Calculated properties

Crystal; System; Method; Remark; pre-reaction adsorption energy (negative = energetically favorable) [eV]; ΔE from infinitely separated reactants to infinitely separated products [eV]; Energy of the adsorbed products relative to the separated reactants, prior to desorption [eV]; Desorption energy of the gas-phase product [eV]
α-cristobalite SiO2(101) with a single-silanol density of 4.9 nm⁻²; "reaction O-Si(OEt)3* + H2 → O-SiH(OEt)2* + EtOH (co-reactant's ligand exchange; following O-H* + Si(OEt)4 → O-Si(OEt)3* + EtOH; the grafted Si is bonded to one O of the surface), simulation cell of area 1.63 nm²"; HSE06-D3(BJ)//r2SCAN+rVV10 with a CCSD(T) cluster correction; not checked against measurements; -0.06; 1.32; 0.81; 0.51